Simulation summary

Within RPBE//rev-vdW-DF2, the reaction Ru(PhEt)(chd)* + O* → Ru(chd)* + cyclo[C(CH2CH3)(O)CHCHCHCHCH]* on Ru(0001) precovered with 5.0 O per nm² (1.59 nm² cell, PhEt: ethylbenzene, chd: 1,3-cyclohexadiene) (remark: the clean surface's value is doubtful; only an estimate, as no saddle converged; the clean surface's cell may differ in width) is found to have an energy of the transition state less that on the clean surface, both relative to the gas of 0.67 eV.
the reaction RhCl(PF3)2* + B* → Rh(PF3)2* + BCl* on Rh(111) precovered with 23.5 B per nm² (1.57 nm² cell) was studied in optB88-vdW//rev-vdW-DF2 (remark: the same calculation in rev-vdW-DF2 missed its lab check on clean surfaces' barriers; the layer has a lower arrangement that the search missed; the barrier may be far too high, as the path may not begin at the reactant's lowest pose; the surface itself rearranges; the layer rearranges into a higher form than its reference, and a lower one may exist; the search may have missed a lower arrangement of the layer; the clean surface's value is doubtful; the clean surface's cell may differ in width), where its energy of the transition state less that on the clean surface, both relative to the gas equals 0.06 eV.
the reaction Ir(MeCp)(cod)* → Ir(cod)* + (MeCp)* on Ir(111) precovered with 5.6 CO per nm² (1.61 nm² cell, cod: 1,5-cyclooctadiene) was studied in rev-vdW-DF2 (remark: this method missed its lab check on clean surfaces' barriers; DFT didn't follow the whole path; the clean surface's value is doubtful), where its energy of the transition state less that on the clean surface, both relative to the gas equals 0.54 eV.
the reaction MoHCp(CO)3* → MoH(CO)3* + (Cp)* on Mo(110) precovered with 11.4 O per nm² (1.75 nm² cell) was studied in rev-vdW-DF2 (remark: this method missed its lab check on clean surfaces' barriers; the layer has a lower arrangement that the search missed; the barrier may be far too high, as the path may not begin at the reactant's lowest pose; the layer rearranges into a higher form than its reference, and a lower one may exist; DFT didn't follow the whole path; the clean surface's value is doubtful), where its energy of the transition state less that on the clean surface, both relative to the gas equals 4.35 eV.